Simulation summary

At the MS2 level, Sn3GeSi10 (space group R3m) shows a hole mass (harmonic mean over directions) of 0.217 m_e.
According to DFT-r2SCAN, ordered Ga0.4Sc0.6N (space group #12) (ε_biax = +3% in the (010) plane) has a longest distance from Sc to its first shell of neighbours of 2.328 Å and a strain normal to the (010) plane of -2.151 %.
At the DFT-PBEsol level, Mg2Pb2SSe3 (space group #156) shows a computed smallest direct gap of 1.700 eV.
At the r2SCAN+rVV10 level, GeRu3 (space group #194) shows an energy of formation of 0.13 eV per atom.
According to DFT-PBEsol, Fe10CoNi (space group P-1) has an energy of formation of 0.02 eV per atom.
According to CHGNet 0.3.0 (machine-learned potential), KLaO6SnZr (space group #82) (ε_biax = -1% in the (110) plane) has an energy relative to the unstrained cell of 2.438 meV/atom and a mean in-plane stress, positive in tension of -2.820 GPa.
At the r2SCAN+rVV10 level, HfNi2Ru4Zn (space group #38) (ε_biax = -1.5% in the (001) plane) shows a volume of 13.4 Å³ per atom.
At the DFT-PBEsol level, Al4Bi3Sb (space group #107) shows a lowest optical phonon at the zone centre (negative if imaginary) of 46.20 cm⁻¹.
At the MVS level, OP3TaY2 (space group #71) shows a density of states within about 0.2 eV of the Fermi level of 0.053 states/eV per atom.
At the DFT-r2SCAN level, Al2In4Y3 (space group #12) shows a density of states within about 0.2 eV of the Fermi level of 0.336 states/eV per atom.
According to PET-OMAD-S (machine-learned potential), Sn2TaTi3 (space group #164) has a shear modulus (Hill average) of 50.76 GPa, a Young's modulus (Hill average) of 134.9 GPa, an elastic constant C11 of 215.5 GPa, an elastic constant C12 of 116.1 GPa, an elastic constant C13 of 67.38 GPa and an elastic constant C33 of 253.5 GPa.
At the DFT-HSE06 level, Fe2LaSi (space group #194) (remark: doubtful: the cell isn't fully relaxed) shows a lowest optical phonon at the zone centre (negative if imaginary) of 57.18 cm⁻¹.
According to DFT-PBEsol, AsBi3Ga4 (space group #215) has a lowest optical phonon at the zone centre (negative if imaginary) of 35.06 cm⁻¹, a reflectance at 589 nm of 43.60 %, a refractive index at 589 nm of 3.792, an extinction coefficient at 589 nm of 1.983, a refractive index at 193 nm of 0.724 and an extinction coefficient at 193 nm of 2.110.
According to DFT-r2SCAN, Hf4MnPd3 (space group #123) (fixed Ti4MnPd3 cell) has a density of states within about 0.2 eV of the Fermi level of 0.686 states/eV per atom, a Young's modulus (Hill average) of 169.1 GPa, an elastic constant C11 of 348.1 GPa, an elastic constant C12 of 206.5 GPa, an elastic constant C13 of 288.5 GPa and an elastic constant C33 of 359.8 GPa.
At the DFT-HSE06 level, ordered CdS0.2Te0.8 (space group #44) shows a computed smallest direct gap of 1.440 eV.
At the DFT-r2SCAN level, Al3Ga2InP6 (space group #146) (fixed InGa2Al3As6 cell) shows a shear modulus (Hill average) of 45.30 GPa, a Young's modulus (Hill average) of 104.8 GPa, an elastic constant C11 of 117.0 GPa, an elastic constant C12 of 23.97 GPa and an elastic constant C13 of 11.91 GPa.
According to RS-DDH, double perovskite tricalcium tungstate (at p = 4.5 GPa) has a computed smallest direct gap of 5.556 eV.
At the SevenNet-0 (machine-learned potential) level, F6HgPb (space group #148) (remark: doubtful: it relaxed to a cell whose proportions differ from the given one's by over 8%) shows an energy of formation of -1.71 eV per atom.
According to TASK, NbF4 (space group I4/mmm) has a density of states within about 0.2 eV of the Fermi level of 0.320 states/eV per atom.
According to DFT-HSE06, CoGeLa (space group #129) ((100)-layered antiferromagnetic order) has a computed band gap of 0.00 eV.
At the DFT-PBEsol level, Ba3N (space group Cmme) shows a lowest optical phonon at the zone centre (negative if imaginary) of -40.69 cm⁻¹.
At the DFT-r2SCAN level, MnO6ReSr2 (space group #225) (remark: doubtful) shows a density of states within about 0.2 eV of the Fermi level of 0.454 states/eV per atom, a spin polarisation near the Fermi level of -27.23 % and a largest spin moment on one atom of 3.893 μB.
According to r2SCAN+D3(BJ), Nb2Re2S5Te3 (space group #156) (ε_biax = +2% in the (0001) plane) has a lattice constant a of 3.439 Å, a lattice constant c of 24.79 Å, a density of 7.202 g/cm³, a mean distance to the nearest neighbour of 2.540 Å, a shortest distance from Re to its first shell of neighbours of 2.394 Å and a longest distance from Re to its first shell of neighbours of 2.684 Å.
According to DFT-r2SCAN, Ca5TaSb3O15 (space group P3m1) has a computed smallest direct gap of 2.224 eV.
According to MACE-MPA-0 (machine-learned potential), PbSbSc2 (space group #63) (remark: without LO-TO splitting) has a top optical phonon of 211 cm⁻¹.
At the DFT-PBEsol level, AlAu3Si4Sr2 (space group #115) shows a volume of 19.4 Å³ per atom.
At the DFT-HSE06 level, chromium arsenide (CrAs) (space group #109) shows a largest spin moment on one atom of 3.387 μB. In experiments on CrAs (MnP type, Pnma), the ordered moment is 1.67 μB (for Cr, double-helix order).
According to DFT-HSE06, copper(I) perrhenate (CuReO4) (space group #110) has a mean electron mass of 3.99 electron masses.
At the DFT-PBEsol level, AlAuSc2 (space group #123) (fixed Sc2AuIn cell) shows a bulk modulus of 71 GPa.
At the DFT-PBEsol level, InNiSe8V4 (space group #216) shows a density of states within about 0.4 eV of the Fermi level of 0.490 states/eV per atom, a spin polarisation near the Fermi level of -18.39 %, a shear modulus (Hill average) of 35.32 GPa, a Young's modulus (Hill average) of 94.44 GPa, an elastic constant C11 of 136.8 GPa and an elastic constant C12 of 76.25 GPa.
According to GW (G0W0@HSE06), chlorine (Cl) (space group #64) (at p = 1.5 GPa) has a computed smallest direct gap of 6.434 eV.
According to r2SCAN+D3(BJ), Mo2ReSnS8 (space group Pm) has a density of states within about 0.4 eV of the Fermi level of 0.272 states/eV per atom and an energy relative to the Pmm2 order with 57% unlike pairs of -7.973 meV/atom.